Simulation summary

(010)-oriented ordered Hf0.5Zr0.5N surface (C2/m, #12), thickness t = 8.0 Å
functional: GGA-PBEsol
average nearest-neighbour interatomic distance: 2.159 angstrom
distance between the top and bottom atomic planes of the slab: 6.243 angstrom
smallest interatomic separation: 2.120 angstrom

(11-20)-oriented PtNi2Cu2Al5 surface (P3m1, #156), thickness t = 7.9 Å
functional: DFT-LDA
average nearest-neighbour interatomic distance: 2.394 angstrom
distance between the top and bottom atomic planes of the slab: 6.402 angstrom
smallest interatomic separation: 2.312 angstrom

NaC (sodium carbide) (I4_1/acd, #142), (110) slab, thickness t = 12.0 Å
functional: GGA-PBE
average nearest-neighbour interatomic distance: 1.909 angstrom
distance between the top and bottom atomic planes of the slab: 10.53 angstrom
smallest interatomic separation: 1.262 angstrom

Nb3CN2 (Immm), (010) surface, 8.8 Å film
functional: GGA-PBE
average nearest-neighbour interatomic distance: 2.160 angstrom
distance between the top and bottom atomic planes of the slab: 7.020 angstrom
smallest interatomic separation: 2.102 angstrom

(11-20)-oriented In2AlNP2 surface (P3m1, #156), thickness t = 5.8 Å
functional: r²SCAN
average nearest-neighbour interatomic distance: 2.227 angstrom
distance between the top and bottom atomic planes of the slab: 4.692 angstrom
smallest interatomic separation: 2.077 angstrom

(111)-oriented L12 Pt3Zn surface, thickness t = 4.5 Å
functional: DFT-LDA
average nearest-neighbour interatomic distance: 2.672 angstrom
distance between the top and bottom atomic planes of the slab: 2.281 angstrom
smallest interatomic separation: 2.660 angstrom

(11-20)-oriented PbSnSSe surface (R3m, #160), thickness t = 4.2 Å
functional: GGA-PBEsol
average nearest-neighbour interatomic distance: 2.667 angstrom
distance between the top and bottom atomic planes of the slab: 2.097 angstrom
smallest interatomic separation: 2.606 angstrom

(11-20)-oriented ordered AlP0.5As0.5 surface (R3m, #160), thickness t = 5.9 Å
functional: GGA-PBEsol
average nearest-neighbour interatomic distance: 2.372 angstrom
distance between the top and bottom atomic planes of the slab: 4.494 angstrom
smallest interatomic separation: 2.327 angstrom

Li2ReCl6 (R-3), sheet, 1 layer
functional: PBE+D3(BJ)
average nearest-neighbour interatomic distance: 2.406 angstrom
thickness d from the bottommost to the topmost atom: 2.745 angstrom
cell length a: 6.167 angstrom

(100)-oriented GeSiN2O surface (P2_1, #4), thickness t = 19.2 Å
functional: GGA-PBEsol
average nearest-neighbour interatomic distance: 1.700 angstrom
distance between the top and bottom atomic planes of the slab: 17.77 angstrom
smallest interatomic separation: 1.618 angstrom

NiPt (R-3m), (11-20) surface, 9.4 Å film
functional: GGA-PBEsol
average nearest-neighbour interatomic distance: 2.528 angstrom
distance between the top and bottom atomic planes of the slab: 7.898 angstrom
smallest interatomic separation: 2.455 angstrom

α-TiO (C2/m), (100) surface, 5.3 Å film
functional: GGA-PBEsol
average nearest-neighbour interatomic distance: 1.896 angstrom
distance between the top and bottom atomic planes of the slab: 4.204 angstrom
smallest interatomic separation: 1.837 angstrom

(11-20)-oriented Hg3SeTe2 surface (P3m1, #156), thickness t = 4.5 Å
functional: GGA-PBEsol
average nearest-neighbour interatomic distance: 2.670 angstrom
distance between the top and bottom atomic planes of the slab: 2.942 angstrom
smallest interatomic separation: 2.585 angstrom

(0001)-oriented Sr3CrN3 surface (P6_3/m, #176), thickness t = 5.3 Å
functional: GGA-PBE
remark: doubtful
average nearest-neighbour interatomic distance: 2.089 angstrom
distance between the top and bottom atomic planes of the slab: 2.588 angstrom
smallest interatomic separation: 1.729 angstrom

AgCl (P63mc), (10-10) surface, 10.9 Å film
functional: GGA-PBEsol
average nearest-neighbour interatomic distance: 2.491 angstrom
distance between the top and bottom atomic planes of the slab: 8.284 angstrom
smallest interatomic separation: 2.452 angstrom

(111)-oriented AuCu3-type LuPd3 surface, thickness t = 4.6 Å
functional: GGA-PBEsol
average nearest-neighbour interatomic distance: 2.760 angstrom
distance between the top and bottom atomic planes of the slab: 2.261 angstrom
smallest interatomic separation: 2.759 angstrom

GaPO4 (gallium phosphate) (I-4, #82), (100) slab, thickness t = 4.9 Å
functional: GGA-PBEsol
average nearest-neighbour interatomic distance: 1.582 angstrom
distance between the top and bottom atomic planes of the slab: 4.329 angstrom
smallest interatomic separation: 1.464 angstrom

NiAg (R-3m), (10-10) surface, 6.2 Å film
functional: GGA-PBEsol
average nearest-neighbour interatomic distance: 2.493 angstrom
distance between the top and bottom atomic planes of the slab: 5.144 angstrom
smallest interatomic separation: 2.359 angstrom

(110)-oriented rock-salt strontium telluride surface, thickness t = 4.7 Å
functional: GGA-PBEsol
average nearest-neighbour interatomic distance: 3.144 angstrom
distance between the top and bottom atomic planes of the slab: 2.563 angstrom
smallest interatomic separation: 3.144 angstrom

(110)-oriented L21 FeCo2In surface, thickness t = 8.3 Å
functional: GGA-PBEsol
average nearest-neighbour interatomic distance: 2.424 angstrom
distance between the top and bottom atomic planes of the slab: 7.102 angstrom
smallest interatomic separation: 2.347 angstrom

monoclinic InGaO3 (C2/m), (100) surface, 12.7 Å film
functional: GGA-PBEsol
average nearest-neighbour interatomic distance: 1.907 angstrom
distance between the top and bottom atomic planes of the slab: 10.63 angstrom
smallest interatomic separation: 1.823 angstrom

(001)-oriented ordered Mg0.8Zn0.2O surface (Immm, #71), thickness t = 22.4 Å
functional: GGA-PBEsol
average nearest-neighbour interatomic distance: 2.077 angstrom
distance between the top and bottom atomic planes of the slab: 20.81 angstrom
smallest interatomic separation: 1.991 angstrom

Ru (ruthenium), (10-10) slab, thickness t = 4.7 Å
functional: GGA-PBE
average nearest-neighbour interatomic distance: 2.596 angstrom
distance between the top and bottom atomic planes of the slab: 2.851 angstrom
smallest interatomic separation: 2.596 angstrom

(0001)-oriented AgCu3O2 surface (R-3m, #166), thickness t = 9.2 Å
functional: GGA-PBE
average nearest-neighbour interatomic distance: 1.926 angstrom
distance between the top and bottom atomic planes of the slab: 8.110 angstrom
smallest interatomic separation: 1.826 angstrom